Simulation summary

wolfram (Im3̄m), S interstitial, minimum-energy position, CN = 6 (S–W), via dissociation of H₂S into dissolved S and free H₂ by RPBE on rescaled r2SCAN geometries (remark: not checked against measurements) -> solution energy (without zero-point energy) 6.17 eV, solution energy (with zero-point energy from r2SCAN) 6.12 eV
amorphous HfSiO4, one triplet O2 molecule, at one cell's lowest site, centred 2.92 Å from the nearest atom of the undisturbed glass, closest contact O to O 2.89 Å by PBE0-D3(BJ) on r2SCAN+rVV10 geometries (remark: not checked against measurements; a learned potential made the glass; the search can miss sites where the gas takes an electron or reacts) -> solution energy (from the free gas, negative if bound) -0.22 eV
cobalt metal (Fm3̄m), C interstitial, ferromagnetic state, energetically preferred site, 6-fold Co-coordinated C, diamond as the carbon reference state by r2SCAN on rescaled RPBE geometries (remark: the same calculation in RPBE missed its lab check on heats of solution; this functional tends to overestimate metals' moments) -> solution energy (without zero-point energy) 1.58 eV
ruthenium interstitial in amorphous ZrO₂, q = +4, E_F = E_g/2 above the VBM, average of the lowest-energy sites of all cells by DD-PBE0 on r2SCAN geometries (remark: not checked against measurements; a learned potential made the glass) -> solution energy (against a free Ru atom) -3.76 eV
titanium disilicide (Fddd), Hf atom occupying a Ti lattice site by optB86b-vdW on r2SCAN geometries (remark: not checked against measurements) -> solution energy (against bulk Hf and bulk Ti) 0.35 eV
an extra Cu atom in amorphous HfO2, charge 0, mean over cells' lowest sites by HSE06 on r2SCAN geometries (remark: not checked against measurements; a learned potential made the glass; charge or spin leaves the guest in some cells; the glass settled further in some cells) -> solution energy (against a free Cu atom) -0.68 eV
a-Si₂N₂O, one H2O molecule, deepest energy well in a single cell, centered 2.35 Å from the closest atom of the undisturbed matrix, with a closest contact of 1.79 Å between H and O by PBE0-D3(BJ) on r2SCAN+rVV10 geometries (remark: not checked against measurements; a learned potential made the glass; for the intact gas, which may also react with the glass) -> solution energy (from the free gas, negative if bound) -0.39 eV
ZrN (Fm-3m), Ti on Zr's site by PBEsol on r2SCAN geometries (remark: not checked against measurements) -> solution energy (against bulk Ti and bulk Zr) 0.45 eV
added Ir atom in a-SiCN:H (H content 39 at.%), defect charge 0, energetically preferred site of each cell, arithmetic mean over cells by DD-PBE0 on r2SCAN geometries (remark: not checked against measurements; the glass is a bond-switching model) -> solution energy (against a free Ir atom) -4.52 eV
dititanium nitride (P4₂/mnm), Ni atom occupying a N lattice site by optB86b-vdW on r2SCAN geometries (remark: not checked against measurements) -> solution energy (against bulk Ni and N2) 6.26 eV
an extra Cu atom in organosilicate glass (SiCOH) with two methyl groups to three Si, charge +2, Fermi level at mid-gap, mean over cells' lowest sites by r2SCAN meta-GGA (remark: not checked against measurements; the glass is a bond-switching model) -> solution energy (against bulk Cu) 5.45 eV, solution energy (against a free Cu atom) 1.55 eV
borophosphosilicate glass with three B and two P to 14 Si (modelled as Si28B6P4O75), one Xe atom, at one cell's lowest site, centred 2.97 Å from the nearest atom of the undisturbed glass, closest contact Xe to O 3.24 Å by rev-vdW-DF2 on r2SCAN+rVV10 geometries (remark: not checked against measurements; the glass is a bond-switching model) -> solution energy (from the free gas, negative if bound) -0.22 eV
scandium trialuminide (Pm3̄m), Cu atom occupying a Sc lattice site by RPBE on r2SCAN geometries (remark: not checked against measurements) -> solution energy (against bulk Cu and bulk Sc) 2.33 eV
bismuth interstitial in amorphous Pd₇₈Cu₆Si₁₆, geometry-optimized from the largest cavities, site average by PBEsol on r2SCAN geometries (remark: not checked against measurements; a learned potential made the glass) -> solution energy (against bulk Bi) -0.13 eV, solution energy at the easiest hop's saddle (against bulk Bi) 1.04 eV
MoN (Pnma), Al on Mo's site, rich limits set by the pure elements or spontaneous vacancies, ignoring other compounds by PBEsol on r2SCAN geometries (remark: not checked against measurements; the perfect host can distort, which makes this less sure) -> solution energy (Mo-rich, Al from bulk Al) -0.26 eV, solution energy (N-rich, Al from bulk Al) -1.34 eV
a-Si:H (10% H, H₁₂Si₁₀₈ cell), one Ar atom, deepest energy well in a single cell, centered 2.48 Å from the closest atom of the undisturbed matrix, with a closest contact of 2.63 Å between Ar and H by r2SCAN+rVV10 (remark: not checked against measurements; a learned potential made the glass) -> solution energy (from the free gas, negative if bound) -0.14 eV, zero-point correction to the solution energy 0.01 eV